1. monoclinic Cs10Si4Te2Se in Cm: r²SCAN+rVV10 net moment 0.0 μB/atom
2. monoclinic TiZr2Hf2C4N in C2/m: r2SCAN shear modulus 193 GPa, Young's modulus 459 GPa
3. cubic ScAgTe2 in Fd-3m: r2SCAN net moment 0.0 μB/atom
4. triclinic ordered Mg1.5Zn7.5GeF20 in P1: HSE06 volume 12 Å³/atom
5. hexagonal Ga2ZnLu2O7 (10-10) in P63mc: r2SCAN (remark: may be polar) surface energy 1.6 J/m2
6. monoclinic ordered Sn0.1Ge0.1Si0.8 in Cm: r2SCAN net moment 0.0 μB/atom
7. trigonal Fe4Sb2O9 in P321: r²SCAN+U shear modulus 24 GPa, Young's modulus 60 GPa
8. monoclinic Ga7BN8 in Cm: HSE06 calculated band gap with spin-orbit coupling 3.41 eV, density 5.99 g/cm³, energy above competing phases 141 meV/atom
9. monoclinic Cd6ZnS7HCl in Cm: HSE06 calculated least direct gap 2.47 eV, calculated band gap with spin-orbit coupling 2.46 eV
10. orthorhombic ScGdO3 in Pnma: BEEF-vdW density 6.44 g/cm³; vs observed: density 6.638 g/cm³ (perovskite, from unit-cell volume)
11. tetragonal Cu6Cs2P5 in I4/mmm: r2SCAN energy of formation -0.2 eV/atom
12. hexagonal Ni2SbTe2 in P63/mmc: r²SCAN+rVV10 density 7.86 g/cm³, energy above competing phases -29 meV/atom, cohesive energy 3.78 eV/atom, states at Fermi level 0.43 per eV per atom